Simulation summary

Within r2SCAN, AuMn₂Ti₃ (P4/mmm) is found to have an energy above the hull (EAH) of 42 meV/atom.
Within HSE06 with spin–orbit coupling, holes in SrB2C2 (I4/mcm) is found to have a thermoelectric power (TEP) at room temperature with doping of 1e+18 per cubic centimetre of 552 μV K⁻¹, a thermoelectric power (TEP) at room temperature with doping of 1e+19 per cubic centimetre of 356 μV K⁻¹, a thermoelectric power (TEP) at room temperature with doping of 1e+20 per cubic centimetre of 173 μV K⁻¹ and a thermoelectric power (TEP) at room temperature with doping of 1e+21 per cubic centimetre of 60 μV K⁻¹.
Sn₄IrNiCa₂ (Amm2) was studied in r2SCAN, where its absolute value of the nuclear quadrupole coupling constant of iridium equals 211 MHz and its Ir NQR frequency ν_NQR (highest line) equals 113 MHz.
Holes in AlPSe₄ (P4̄2c) was studied in r²SCAN with spin–orbit coupling, where its thermoelectric power (TEP) at room temperature with doping of 1e+21 per cubic centimetre equals 61 μV K⁻¹.
C₃₀H₃₂N₆NiO₄P₂S₄ (P1̄) was studied in r²SCAN+rVV10 shifted to the HSE06 gap, where its direct optical absorption onset E_onset at 10 μm⁻¹ equals 4.27 eV.
Within r²SCAN+U shifted to the HSE06 gap, CrMgRb₂F₆ (I4/mmm) is found to have a direct optical absorption onset E_onset at 1 μm⁻¹ of 4.52 eV, a computed blueshift of the absorption onset from the bandgap of 0.07 eV, a direct optical absorption onset E_onset at 10 μm⁻¹ of 9.02 eV, a coefficient of direct absorption for 589 nm light of 0.00 per μm and a limiting efficiency of a 0.5-micrometre-thick solar cell based on the direct absorption spectrum of 0.0 %.
Within r²SCAN+rVV10 with HSE06 band edges, a native lead interstitial in SnPbTe₂ (R3m) (in the growth that favours it most) (remark: further charges may be stable) is found to have a formation energy (charge +2, Fermi level at VBM) of 1.14 eV and a formation energy (charge 0, Fermi level at VBM) of 0.92 eV.
Ir4Si5 (P21/m) was studied in HSE06 with spin–orbit coupling, where its intrinsic S at room temperature equals -1 μV K⁻¹.